DFT (r2SCAN) predicts that a Ga atom (neighbours O at 1.91, 1.92, 2.01 and 2.03 Å; H at 1.61 Å; nearest metal Ga at 2.93 Å; 1.61 Å from the defect) at an O vacancy holding two H (charge +2; as one H on metal and a hydroxyl; the missing O was bonded to 3 Ga; nearest metals Ga at 1.6 Å, Ga at 2.1 Å, Ga at 2.7 Å, Ga at 2.9 Å and In at 3.4 Å) in amorphous InGaZnO4 (cooled at 3 K/ps) (remark: not checked against measurements; a learned potential made the glass; includes a lasting rearrangement of the glass; without the cell's charged background, about 0.2 eV higher per unit of positive charge; with the core hole its sign may differ) has an initial-state chemical shift of the Ga 1s binding energy from its mean in the defect-free film of 0.26 eV and an initial-state gallium 1s core-electron binding energy minus that of the same atom without the defect of -0.07 eV.